1. Y4Cu4O4SeS3 in I4mm: MACE-MPA-0+D3(BJ) (machine-learned potential) bulk elastic modulus 80 GPa
2. (001) TlHfS2Cl surface in P2_1/m, thickness t = 8.4 Å: DFT-r2SCAN electron affinity 4.47 eV
3. W6P5N in P-62m: SevenNet-l3i5 (machine-learned potential) bulk elastic modulus 238 GPa
4. Nb6AlSi2C3 in Cmcm: DFT-r2SCAN (remark: doubtful: the average over energy may be far from the value at the Fermi level itself, and can even change the other way) electronic density of states near the Fermi level (within about 0.4 eV) 0.377 states/eV per atom
5. CuPN2 in I-42d, Re substituting for P, 1 in 10: r2SCAN+SOC (remark: doubtful: it includes the strain energy of another functional's geometry) substitutional energy 2.54 eV
6. (010) V2Ti2O7 surface in P-1, thickness t = 15.0 Å: DFT-HSE06 (remark: doubtful: the cells may be in different spin or electronic states, so their differences needn't come from the stated change) E_surf 0.64 J/m²
7. (100) Cd3Zn2Se2Te3 surface in Imm2, thickness t = 8.7 Å: DFT-HSE06 theoretical minimum direct band gap 2.115 eV
8. NbPt7 in C2/m, H_i^× defect, 32-atom supercell: DFT-r2SCAN electronic density of states near the Fermi level (within about 0.4 eV) 0.718 states/eV per atom
9. (100) HfAgZn surface in P4/nmm, thickness t = 7.8 Å: DFT-HSE06 (remark: doubtful: it includes the strain energy of another functional's geometry) E_surf 1.57 J/m²
10. SiGe in Pmma, (100) surface, 7.8 Å film, hydrogen-capped: r2SCAN+SOC IP 4.66 eV
11. MnFe3Ni in R3m, (11-20) surface, 4.8 Å film: HSE12s electronic density of states near the Fermi level (within about 0.2 eV) 0.203 states/eV per atom, spin polarization P close to the Fermi level 9.71 %, largest atomic spin magnetic moment 4.185 μ_B
12. Cr2Pd2C in R-3m: HSEsol theoretical bandgap 0.00 eV
13. (100) Fr2HgF2Cl2 surface in I4/mmm, thickness t = 7.4 Å: HISS theoretical bandgap 4.09 eV
14. NbTi3O8 in Cm, N_O defect (site 3 of 8), 1/24 substitution: DFT-PBEsol electronic density of states near the Fermi level (within about 0.4 eV) 0.385 states/eV per atom
15. Pd3Al in I4/mcm, C_i^× defect, 32-atom supercell: rev-vdW-DF2 electronic density of states near the Fermi level (within about 0.4 eV) 0.401 states/eV per atom
16. La3Pd8Cu in Cm, V_La^× defect (next to 4 La and 12 Pd), 36-atom supercell: DFT-PBEsol electronic density of states near the Fermi level (within about 0.4 eV) 0.513 states/eV per atom
17. Cd8SeTe7 in P3m1, Cl_Se defect, 1/4 substitution: HLE16 (remark: doubtful: the moment doesn't fit the electron count, so bands are partly filled on this k-mesh) net spin magnetization integrated over the cell 0.799 μ_B, largest atomic spin magnetic moment 0.067 μ_B
18. PtNi2B in Cmcm, neutral Ni vacancy, 24-atom cell: DFT-r2SCAN electronic density of states near the Fermi level (within about 0.4 eV) 0.653 states/eV per atom
19. ScAgGa in P63/mmc, (11-20) surface, 4.4 Å film: DFT-r2SCAN average nearest-neighbor distance ⟨dNN⟩ 2.785 Å, slab thickness d between the centres of the outermost atoms 2.673 Å, minimum interatomic distance 2.735 Å
20. SrMgCu2 in P6_3/mmc, Mg_Cu^× defect, vs. pure elements, 32 atoms/cell: DFT-HSE06 (remark: doubtful: it includes the strain energy of another functional's geometry) ΔEf 0.62 eV
21. Nb4W3Mo4, (110) film, about 9 Å thick (on the ordered crystal's own axes), with Ta for the outermost W: DFT (LDA) work function 4.05 eV
22. (001) Cd4HgO5 surface in I4/m, thickness t = 9.4 Å: DFT-HSE06 (remark: doubtful) theoretical minimum direct band gap 0.761 eV
23. CoB in I4_1/amd: HSE12s electronic density of states near the Fermi level (within about 0.4 eV) 0.227 states/eV per atom
24. (010) Ca2VO4 surface in Pbam, thickness t = 13.7 Å: DFT-HSE06 electron affinity 1.07 eV
25. Ti2Ni2Al in P4/mbm: DFT-HSE06 theoretical bandgap 0.00 eV
26. Ta7Mo in Cmmm, Hf substituting for Ta (next to 8 Ta), 3.57% Hf: DFT-PBEsol electronic density of states near the Fermi level (within about 0.4 eV) 1.205 states/eV per atom
27. Sn3Pt2S10 in C2/m, Cl_S defect (site 1 of 5), 1/30 substitution: r2SCAN+rVV10 substitutional energy 0.12 eV
28. In4Ga3As2Sb5 in P1, neutral As vacancy (next to 4 Ga and 2 In), 28-atom cell, from the pure elements: PET-OMAD-S (machine-learned potential) ΔEf 0.68 eV
29. BeAg2SiTeSe3 in P1: DFT-PBEsol hole effective mass (harmonic mean over directions) 0.267 m0, G_VRH 19.91 GPa, Young's modulus (Voigt–Reuss–Hill average) 53.86 GPa, frequency of the highest optical mode at Γ in the computed cell 472.1 1/cm, median energy of optical excitations 4.257 eV, mixing energy relative to BeAg2SiTe4 and BeAg2SiSe4 in the I-4 structure 9.716 meV/atom
30. Ba10Bi4O3 in I4/mmm, In_Bi defect (9-fold site), 1/8 substitution: DFT-PBEsol substitutional energy 1.55 eV
31. (110) AuAgSb surface in F-43m, thickness t = 4.5 Å: optB86b-vdW electronic density of states near the Fermi level (within about 0.2 eV) 0.538 states/eV per atom
32. HfZr4Se10 in C2/m, V_Se^× defect (site 1 of 5), 30-atom supercell: r2SCAN+D3(BJ) mean radial shift ⟨Δr⟩ of the defect's first neighbours (negative if inward) 0.351 Å, maximum change in position of a host atom 0.374 Å